r2SCAN+rVV10 run on bare amorphous Al2O3 surface, reaction Al* + Hacnac(g) → Al(acnac)* + H* (on O) (acnac = 4-iminopent-2-en-2-olate) at a top Al atom (originally bonded to 3 O), 1.11 nm² cell (remark: not checked against measurements; one patch of a glass that a learned potential made) finished: reaction energy of the ligand's uptake = -2.64 eV